DFT results

r2SCAN+rVV10 run on amorphous SiBCN network in which 8% of the atoms are hydrogen (simulation cell Si28B24N54C8H10), reaction B-N + H2O → B-OH + H-N of one molecule with one B-N bond, at one 1.51 Å bond picked as typical, with the attacked B bonded to 2 N and 1 C, and the leaving N to 1 B and 2 Si at angles of 124° and 140° to the bond, with the molecule beside it, before it reacts (remark: the glass is a bond-switching model) finished: distance from the attacked B to the leaving N = 1.50 Å, distance from the attacked B to the molecule's O = 3.34 Å, distance from the molecule's O to the transferred H = 0.99 Å, distance from the leaving N to the transferred H = 3.62 Å